DFT results

DFT-r2SCAN gives Mg2Mn3AlS8 (C2/m, #12) (remark: the magnetic order is undecided) a largest atomic moment of 3.69 μB, a magnetisation of 0.17 T, a size of the spin polarisation at Fermi level of 39 % and a lead of parallel spins over the best other order of -6 meV per magnetic atom.

DFT-r2SCAN gives V2RuGe (Ama2, #40) a largest atomic moment of 0.47 μB, a magnetisation of 0.00 T, a size of the spin polarisation at Fermi level of 0.00 % and a lead of parallel spins over the best other order of -5 meV per magnetic atom.